Relaxed structures from a DFT study of these cases, among others:
- the reaction HCl(g) → HCl(surface, split or whole) on initially bare anatase TiO2(101), after adsorbing 0.9 HCl per nm²
- the reaction HCl(g) → HCl(surface, split or whole) on initially bare anatase TiO2(101), after adsorbing 1.7 HCl per nm²
- the removal of one surface atom as H2O(g) on initially bare anatase TiO2(101), after adsorbing 1.7 HCl per nm²
- the reaction HCl(g) → HCl(surface, split or whole) on initially bare anatase TiO2(101), after adsorbing 2.6 HCl per nm²
- the removal of one surface atom as H2O(g) on initially bare anatase TiO2(101), after adsorbing 2.6 HCl per nm²
- the reaction HCl(g) → HCl(surface, split or whole) on initially bare anatase TiO2(101), after adsorbing 3.4 HCl per nm²
- the removal of one surface atom as H2O(g) on initially bare anatase TiO2(101), after adsorbing 3.4 HCl per nm²
- the reaction HCl(g) → HCl(surface, split or whole) on initially bare anatase TiO2(101), after adsorbing 5.2 HCl per nm²

They can include metastable forms and reference structures, such as a clean host or a free molecule. Learned potentials proposed many of the starting structures, and made any amorphous part.

The surface at one coverage (Cl9H9O96Ti48), relaxed in r2SCAN+rVV10 with the first 36 atoms held:
162
Lattice="11.3252 0 0 0 10.2475 0 0 0 32" pbc="T T F"
O 3.773 1.525 2
O 7.548 1.525 2
O 11.323 1.525 2
O 1.885 6.649 2
O 5.661 6.649 2
O 9.436 6.649 2
O 1.886 3.627 2.66
O 5.661 3.627 2.66
O 9.436 3.627 2.66
O 3.773 8.751 2.66
O 7.548 8.751 2.66
O 11.323 8.751 2.66
Ti 3.774 3.12 2.878
Ti 7.549 3.12 2.878
Ti 11.324 3.12 2.878
Ti 1.886 8.243 2.878
Ti 5.661 8.243 2.878
Ti 9.436 8.243 2.878
Ti 3.773 0.345 3.408
Ti 7.548 0.345 3.408
Ti 11.323 0.345 3.408
O 3.773 5.083 3.402
O 7.548 5.083 3.402
O 11.323 5.083 3.402
Ti 1.885 5.469 3.408
Ti 5.66 5.469 3.408
Ti 9.435 5.469 3.408
O 1.886 10.207 3.402
O 5.661 10.207 3.402
O 9.436 10.207 3.402
O 3.773 2.171 4.378
O 7.549 2.171 4.378
O 11.324 2.171 4.378
O 1.886 7.295 4.378
O 5.661 7.295 4.378
O 9.436 7.295 4.378
O 1.885 5.048 5.458
O 5.661 5.048 5.457
O 9.436 5.049 5.456
O -0.001 10.164 5.47
O 3.773 10.162 5.467
O 7.548 10.164 5.468
Ti 3.773 1.663 6.299
Ti 7.55 1.651 6.303
Ti 11.322 1.651 6.303
Ti 1.884 6.787 6.292
Ti 5.663 6.789 6.292
Ti 9.437 6.791 6.292
O 1.886 2.064 6.389
O 5.66 2.064 6.388
O 9.436 2.066 6.386
O -0.001 7.202 6.385
O 3.773 7.203 6.38
O 7.548 7.201 6.385
O 3.773 3.562 6.925
O 7.548 3.566 6.925
O 11.324 3.566 6.925
Ti 1.883 3.921 7.04
Ti 5.664 3.921 7.033
Ti 9.436 3.922 7.032
O 1.887 8.69 6.957
O 5.66 8.69 6.956
O 9.437 8.69 6.957
Ti 3.773 9.049 7.04
Ti -0.001 9.051 7.061
Ti 7.549 9.052 7.058
O 1.891 5.76 7.839
O 5.656 5.759 7.837
O 9.439 5.759 7.835
O 3.772 0.625 7.853
O 7.549 0.63 7.854
O 11.322 0.63 7.857
O 1.886 3.576 8.975
O 5.658 3.575 8.971
O 9.436 3.577 8.969
O 0.005 8.693 9.015
O 3.773 8.685 9.02
O 7.545 8.693 9.009
Ti 3.772 0.265 9.747
Ti 1.885 5.393 9.729
Ti 5.664 5.396 9.727
Ti 9.438 5.402 9.725
Ti 7.55 0.241 9.768
Ti 11.321 0.24 9.766
O 1.885 0.635 9.895
O 5.658 0.635 9.89
O 9.436 0.632 9.897
O 0.003 5.792 9.871
O 3.774 5.794 9.876
O 7.547 5.792 9.865
O 7.549 2.124 10.437
O 11.321 2.123 10.444
O 3.773 2.118 10.456
O 1.893 7.239 10.517
O 5.655 7.239 10.511
O 9.439 7.242 10.497
Ti 1.878 2.478 10.605
Ti 5.665 2.48 10.59
Ti 9.435 2.484 10.586
Ti 3.774 7.614 10.621
Ti 7.549 7.609 10.645
Ti 0.002 7.606 10.657
O 1.892 4.34 11.298
O 5.657 4.337 11.292
O 9.439 4.342 11.289
O 0 9.465 11.369
O 3.771 9.469 11.36
O 7.54 9.464 11.363
O 1.862 2.196 12.516
O 5.691 2.192 12.513
O 9.426 2.202 12.511
O 7.545 7.31 12.546
O 0.01 7.315 12.566
O 3.774 7.335 12.629
Ti 1.857 4.027 13.162
Ti 5.7 4.043 13.16
Ti 9.438 4.057 13.16
Ti 3.768 9.186 13.214
O 3.775 4.416 13.26
O 7.557 4.432 13.269
O 11.323 4.434 13.268
Ti 7.545 9.137 13.262
Ti 11.316 9.139 13.256
O 1.885 9.51 13.417
O 5.654 9.524 13.41
O 9.431 9.522 13.392
O 7.543 0.739 13.973
O 11.318 0.744 13.953
O 3.768 0.771 13.955
O 1.887 5.835 14
O 5.669 5.838 13.984
O 9.439 5.853 13.978
Ti 3.774 6.102 14.138
Ti 1.873 1.08 14.219
Ti 5.662 1.102 14.18
Ti 9.432 1.101 14.162
Ti -0.001 6.173 14.227
Ti 7.557 6.199 14.203
O 1.885 2.972 14.812
O 5.659 2.987 14.798
O 9.442 2.99 14.796
O 7.559 8.03 14.872
O 11.294 8.024 14.906
Cl 3.786 8.135 15.421
H 1.974 3.333 15.706
H 5.47 3.349 15.677
H 9.472 3.323 15.702
H 11.206 8.277 15.848
H 7.585 8.25 15.865
Cl 3.801 5.051 16.294
Cl 11.323 5.315 16.315
Cl 7.562 5.413 16.341
Cl 1.831 0.526 16.383
Cl 5.64 0.604 16.404
Cl 9.444 0.587 16.362
O 7.63 8.502 17.392
H 7.323 9.421 17.453
H 4.704 6.345 17.817
H 6.939 7.962 17.823
H 9.416 8.295 17.883
Cl 10.697 8.201 18.114
Cl 5.131 7.08 18.808
